When the gas-phase dissociative electron attachment e⁻ + ZrMeCl2 → ZrCl2 + CH3⁻ is calculated with CCSD(T)//ωB97X-D3(BJ) (remark: not checked against measurements), the thermochemical onset at 0 K is 3.11 eV. We ran rev-vdW-DF2 on the reaction Al(CH3CH(CH3)O)(CH3)* → Al(CH3CH(CH3)O)* + CH3* on Al-terminated γ-TiAl(110) (remark: this method missed its lab check) and found that its reaction barrier measured from the adsorbed reactant is 0.95 eV. We ran HSE06-D3(BJ)//r2SCAN+rVV10 on the reaction O-H* + CoCp(CO)2 → O-Co(CO)2* + CpH (CoCp(CO)2 = dicarbonyl(cyclopentadienyl)cobalt) on a-Al₂O₃ slab with 7.2 surface OH per nm² (1.11 nm² cell) (remark: r2SCAN+rVV10 missed its lab check on barriers; includes a surface proton's move; one patch of a glass that a learned potential made; the slab has a lower form) and found that its activation barrier relative to the adsorbed state is 1.64 eV. We ran r2SCAN on a manganese dopant on a gallium site in indium gallium zinc oxide InGaZnO₄ (#10) (with its cations ordered, in its lowest form at each charge) (remark: the supercell may bias an open shell's anisotropy; not checked against measurements) and found that its rate of change of the formation energy with equibiaxial tensile strain in (001), charge +1, Fermi level at the top of the valence band is 32 meV/% and its rate of change of formation energy with axial tensile strain, stress applied along [100] only, charge +1, electron chemical potential at the valence band maximum is 29 meV/%. We ran RPBE//rev-vdW-DF2 on WO₂F₂ (#63) (remark: not checked against measurements; has imaginary modes) and found that its Gibbs free energy of formation at 200 °C in the harmonic approximation, from solid W, O₂ gas at 1 bar and F₂ gas at 1 bar is -1.978 eV per atom, its Gibbs free energy of formation at 300 °C in the harmonic approximation, from solid W, O₂ gas at 1 bar and F₂ gas at 1 bar is -1.912 eV per atom and its Gibbs free energy of formation at 400 °C in the harmonic approximation, from solid W, O₂ gas at 1 bar and F₂ gas at 1 bar is -1.847 eV per atom. When As on Si's site in beta-Si3N4 (P63/m) (charge +1, atom: Si with 4 N at 1.72 to 1.76 Å, 2.9 Å from the defect) is calculated with r2SCAN ΔSCF (remark: such values missed their lab check; the frozen core may make Si's shifts 10 to 20% too large), the Si 2p binding energy shift with respect to the pristine bulk is 0.63 eV, the Si 2p BE shift due to initial-state effects, relative to the perfect lattice is 0.64 eV and the final-state relaxation contribution to the Si 2p BE shift from the perfect-lattice value is -0.01 eV. We ran r2SCAN+rVV10 on Zr-alloyed SrTiO₃ perovskite with 1 Zr on the Ti sublattice per 4 formula units ((111) film at +2% biaxial strain, space group P1) (remark: not checked against measurements; for one orientation of the dopants) and found that its effective co-ordination number of zirconium is 6, its maximum Zr displacement from the ideal position is 0.05 angstrom, its average Ti bond length is 1.949 angstrom, its min. Ti bond length is 1.847 angstrom, its effective co-ordination number of titanium is 5.4 and its maximum Ti displacement from the ideal position is 0.18 angstrom. We ran binary-encounter-Bethe (BEB) theory on Hartree-Fock orbitals with an ωB97M-V threshold on gaseous ZnMe(OSiMe3) (name: methyl(trimethylsiloxo)zinc) (remark: not checked against measurements) and found that its electron-impact total ionization cross section (TICS) at 70 eV is 19.0 Å², its electron-impact total ionization cross section (TICS) at 100 eV is 18.7 Å², its electron-impact total ionization cross section (TICS) at 200 eV is 15.1 Å², its electron-impact total ionization cross section (TICS) at 500 eV is 9.17 Å² and its electron-impact total ionization cross section (TICS) at 1000 eV is 5.67 Å². When an ordered monolayer of the sulfonic acid C12H26O3S (R-SO3H → RSO3* + H*, R = dodecyl, H* on a surface anion) on bare Cu₂O(111) surface is calculated with rev-vdW-DF2 (remark: not checked against measurements; a non-stoichiometric surface may be more stable; a small difference, which magnifies errors; at one density or more, not every molecule is bonded to the surface; at one density or more, protons moved, so the layer isn't quite the equation's product; at one density or more, includes a rearrangement of the surface), the ΔE_rxn per additional molecule for a coverage change from 3.23 to 4.84 nm⁻² (exothermic if negative) is -1.6 eV. We ran r2SCAN+rVV10 on vacancy-compensated Eu-doped Pca2₁ HfO₂, Eu on 6.25% of cation sites and vacancies on 1.56% of O sites (stress-free, one quasi-random Hf30Eu2O63 cell) and found that its ECN(Eu) is 6.4, its average bond length of Eu is 2.303 angstrom, its ECN(Hf) is 6.7, its average bond length of Hf is 2.129 angstrom, its ECN(O) is 3.4 and its average bond length of O is 2.134 angstrom. We ran optB88-vdW//r2SCAN+rVV10 on TiCl4 adsorbed on a full inhibitor layer of aniline (bound by aniline → C6H6N* + ½ H2; 4.5 per nm²) on bare TiN(100) surface (1.78 nm² cell) (remark: not checked against measurements; its electronic state is in doubt; the adsorbed precursor has a lower state, perhaps behind a barrier) and found that its energy change on adsorption of the intact molecule (negative if bound) is -0.53 eV. We ran r2SCAN on C (#227) (in shear on (001) along [100], other stresses relaxed) (remark: past the first instability in r2SCAN) and found that its relative volume change at 31.5% shear strain is 9.4 %, its relative volume change at 35% shear strain is 12.0 %, its relative volume change at 38.5% shear strain is 15.0 % and its relative volume change at 42% shear strain is 19.6 %. When the reaction SiFI* → SiF* + I* on Si-terminated MnP-type RhSi(011) (axes b < a < c) is calculated with r2SCAN+rVV10//rev-vdW-DF2 (remark: the same calculation in rev-vdW-DF2 missed its lab check), the reaction barrier measured from the adsorbed reactant is 0.40 eV. When the aqueous cleavage of the Si-O bond of Si(SiH3)3-OH (a cluster model of silicon) by HF2⁻ (3 further explicit waters, etchant at 1 mol/L, associative path) is calculated with ωB97M-V/SMD//B3LYP-D4 (remark: this method missed its lab check), the free energy of the pre-reaction complex with respect to the isolated reactants at 25 °C is 20.3 kJ mol⁻¹, the Gibbs activation energy ΔG‡ of TS1 measured from the separate reactants (2 H transfers with formation of the Si-F bond, 25 °C) is 52.9 kJ mol⁻¹, the Gibbs free energy change for forming the intermediate adduct from the separated reactants at 25 °C is 39.4 kJ mol⁻¹ and the relative Gibbs energy of the post-reaction complex (25 °C, separated reactants as zero) is -2.0 kJ mol⁻¹. We ran optB88-vdW//rev-vdW-DF2 on Al(CH₂CHCH₂)I(a) → AlI(a) + CH₂CHCH₂(a), CoAl(110), Al/Co termination (remark: the same calculation in rev-vdW-DF2 missed its lab check; an earlier saddle may be higher) and found that its reaction barrier measured from the adsorbed reactant is 0.24 eV. We ran harmonic transition-state theory on RPBE//rev-vdW-DF2 on the reaction RuF4* → RuF3* + F* on Al-terminated RuAl(100) precovered with 11.2 F per nm² (1.07 nm² cell) (remark: the surface itself rearranges; the layer rearranges into a higher form than its reference, and a lower one may exist) and found that its base-10 logarithm of the forward reaction rate constant in s⁻¹ at 200 °C is 5.3, its base-10 logarithm of the forward reaction rate constant in s⁻¹ at 300 °C is 6.8, its base-10 logarithm of the forward reaction rate constant in s⁻¹ at 400 °C is 7.8 and its log10 of the reverse rate coefficient in s⁻¹ per surface site at 300 °C, for unit coverages of the reacting species is 6.4.